## KTlO(010) (C2/m, No. 12), 3.6 Å slab
HSEsol results
valence band maximum below the vacuum level: 4.67 eV

## Y2PdAu3Al4 (P-4m2), Fe substituting for Pd, 1 in 4
r2SCAN results
density of states N(E) averaged over approximately E_F ± 0.4 eV: 0.458 states/eV per atom
near-E_F spin polarization: -3.60 %
total magnetization of the cell: 2.443 Bohr magnetons
maximum atom-resolved spin moment: 2.705 Bohr magnetons